Simulation summary

Task: estimate the PBE+D3(BJ) result for Ag1 Ga1 Li2 Mg4 in P4/mmm.
Answer: density of states N(E) averaged over approximately EF ± 0.4 eV 0.250 states/eV per atom

Task: estimate the GGA-PBEsol result for TiNbSi4 in P21/m.
Answer: density of states N(E) averaged over approximately EF ± 0.4 eV 0.400 states/eV per atom

Q: What does DFT-LDA give for Fe-site Ga (Ga_Fe) (site 6 of 6) in Co1 Fe6 Ni2 Pd1 in P4mm (doped with 16.7% gallium)?
A: The density of states N(E) averaged over approximately EF ± 0.4 eV is 0.954 states/eV per atom, the spin polarization P close to the Fermi level is -51.09 %, the net spin magnetisation per cell is 15.88 μB and the largest single-site spin moment (m_max) is 2.750 μB.

Q: What does revTPSS give for tungsten phosphide in I41md?
A: The density of states N(E) averaged over approximately EF ± 0.4 eV is 0.495 states/eV per atom.

Task: estimate the DFT-LDA result for a neutral vacant Mo site (Vac_Mo) (next to 8 Al and 2 Ni) in Al8 Cu1 Mo2 Ni1 in P4/mmm (24-site supercell).
Answer: density of states N(E) averaged over approximately EF ± 0.4 eV 0.381 states/eV per atom

Task: estimate the GGA-PBEsol result for S-site Sb (Sb_S) (site 1 of 3) in Mo1 S3 Te1 Ti1 in P3m1 (doped with 16.7% antimony) (remark: doubtful).
Answer: density of states N(E) averaged over approximately EF ± 0.4 eV 0.655 states/eV per atom and spin polarization P close to the Fermi level 2.62 %

Task: estimate the PW91 result for Au4 K1 Sn2 in I4/mcm.
Answer: density of states N(E) averaged over approximately EF ± 0.4 eV 0.335 states/eV per atom

Q: What does GGA-PBEsol give for Hf2 Nb1 O16 Ti1 Zr4 in Imm2 (remark: doubtful)?
A: The density of states N(E) averaged over approximately EF ± 0.4 eV is 0.222 states/eV per atom and the spin polarization P close to the Fermi level is 22.07 %.

Task: estimate the optB88-vdW result for rock-salt niobium carbide.
Answer: density of states N(E) averaged over approximately EF ± 0.4 eV 0.387 states/eV per atom

Task: estimate the GGA-PBEsol result for a neutral vacant W site (Vac_W) (site 1 of 2) in Mo1 N2 W1 in P3m1 (32-site supercell).
Answer: density of states N(E) averaged over approximately EF ± 0.4 eV 0.398 states/eV per atom

Task: estimate the PW91 result for a Hf substitutional (Hf_Ti) (14-fold site) in titanium in Cmmm (8.33% Hf doping, +3% biaxial strain in the (10-10) plane).
Answer: density of states N(E) averaged over approximately EF ± 0.4 eV 1.213 states/eV per atom

Q: What does GGA-PBEsol give for a neutral vacant Ti site (Vac_Ti) in Si4 Ta1 Ti1 in Amm2 (30-site supercell)?
A: The density of states N(E) averaged over approximately EF ± 0.4 eV is 0.323 states/eV per atom.

Q: What does r²SCAN give for a neutral vacant Co site (Vac_Co) in As2 Ca1 Co2 in I4/mmm (25-site supercell)?
A: The density of states N(E) averaged over approximately EF ± 0.4 eV is 0.544 states/eV per atom, the spin polarization P close to the Fermi level is 1.49 %, the net spin magnetisation per cell is 7.402 μB and the largest single-site spin moment (m_max) is 0.889 μB.

Q: What does r²SCAN give for TaWMoP3 in Pm?
A: The density of states N(E) averaged over approximately EF ± 0.4 eV is 0.384 states/eV per atom.

Task: estimate the r²SCAN+rVV10 result for Ni-site Co (Co_Ni) (9-fold site) in Al5 Ni2 in P63/mmc (1 of 8 replaced).
Answer: density of states N(E) averaged over approximately EF ± 0.4 eV 0.331 states/eV per atom

Q: What does PBE+D3(BJ) give for C-site N (N_C) in C2 Ge1 Si3 in Imm2 (doped with 10% nitrogen)?
A: The density of states N(E) averaged over approximately EF ± 0.4 eV is 0.095 states/eV per atom.